DFT results

crystal & symmetry & functional & magnetic moment [μB/atom] \\
\hline
CsY(SO$_{4}$)$_{2}$ & P$\bar{3}$, no. 147 & HSE06 & 0.00 \\
Mn$_{4}$Be$_{3}$ & P6/mmm, no. 191 & r²SCAN & 0.00 \\